Calculated properties

- α-cristobalite SiO2(101) with 4.9 single silanols per nm², reaction O-Ta(NMe2)4* + N2H4 → O-Ta(NMe2)3(NHNH2)* + HNMe2 (co-reactant's ligand exchange; following O-H* + Ta(NMe2)5 → O-Ta(NMe2)4* + HNMe2; the grafted Ta is bonded to one O of the surface), 1.63 nm² cell: HSE06-D3(BJ)//r²SCAN+rVV10 (remark: r2SCAN+rVV10 missed its lab check on barriers; a barrierless path may exist; a higher saddle may lie on the way; the saddle covers only a later part of the step) ΔE‡ from the start of the reaction path 0.02 eV, energy of the transition state with respect to the infinitely separated reactants -1.07 eV, overall ΔE‡ including the desorption step (greatest rise from any state to any that follows it) 0.92 eV